DFT results

1. intermetallic AuIn (P4/nmm, no. 129): r2SCAN (remark: doubtful) ρ_calc 11.83 g/cm3